Within r2SCAN, an In-for-Cu substitution in L12 AuCu3 (Pm-3m) (with 4.17% indium) is found to have an electronic density of states near the Fermi level (within about 0.4 eV) of 0.294 states/eV per atom.
Within r2SCAN, KLiCu2Cl4 (I222) is found to have a theoretical E_g (direct) of 3.243 eV.
Cs2UO4 (I4/mmm) was studied in PBEsol, where its theoretical widest gap in the density of states around E_F equals 1.820 eV and its theoretical ε(lowest unoccupied) − ε(highest occupied) equals 1.820 eV.
Within HSE06, P substituting for Ge (site 3 of 10) in Sn2Ge5 (Cm) (1 in 30) is found to have an electronic density of states near the Fermi level (within about 0.4 eV) of 0.106 states/eV per atom.
A Ge-for-Co substitution in CoSn2 (cobalt distannide) (I4/mcm) (substitution level 1/8) was studied in vdW-DF2, where its electronic density of states near the Fermi level (within about 0.4 eV) equals 0.602 states/eV per atom.
Within PBEsol, a Ga-for-Zn substitution in LaZnC (C2/m) (substitution level 1/8) is found to have a substitution energy of -0.65 eV.
The neutral Cd vacancy in CdI3 (C2) (Cd-rich case, periodic cell with 32 atoms) was studied in r2SCAN, where its energy of formation equals 3.38 eV.
A Sc-for-Ti substitution in a sheet of HfZrTi2S8 (substitution level 1/6) was studied in HSE06, where its theoretical widest gap in the density of states around E_F equals 1.364 eV and its theoretical ε(lowest unoccupied) − ε(highest occupied) equals 0.000 eV.
Within GAM, the (100) surface of Ag2CuSnSe4 (I-4) (5.9 Å film) (remark: doubtful: it includes the strain energy of another functional's geometry) is found to have a surface energy γ of 0.32 J m-2.
ZrTi2Pd4Sb4 (I-42m) was studied in r2SCAN, where its conduction-band effective mass equals 1.64 m₀.
Within DSH, a neutral Li-on-Ca antisite (8-fold site) in Li4Ca3Si2N6 (C2/m) (30-atom cell) is found to have a theoretical widest gap in the density of states around E_F of 3.693 eV, a theoretical ε(lowest unoccupied) − ε(highest occupied) of 0.000 eV, a total spin magnetic moment of the cell of 1 Bohr magnetons and a largest local spin magnetic moment μ_spin of 0.097 Bohr magnetons.
The (110) surface of LiMoOsAl (F-43m) (10.6 Å film) was studied in optB86b-vdW (remark: doubtful: it includes the strain energy of another functional's geometry), where its surface energy γ equals 2.53 J m-2.
Nb4SbSe8 (F-43m) was studied in PBEsol+DMFT, where its maximum dynamically screened moment of a d shell in the paramagnetic state equals 0.320 Bohr magnetons, its largest instantaneous d-shell moment m_inst equals 1.721 Bohr magnetons and its quasi-particle mass in units of the bare band mass equals 1.215.
Within PBEsol, a neutral native Cd interstitial in aluminate sodalite Cd4Al6O12Te (pure-element reservoirs, 46-atom supercell) is found to have an energy of formation of 2.01 eV.
Within mBEEF, RhPtGe2 (Pmn21) is found to have a theoretical E_g of 0.00 eV.
The (100) surface of RbCrCl3 (C2/c) (12.0 Å film) was studied in HSE06 (remark: not the ground state), where its CBM depth below vacuum equals 1.96 eV.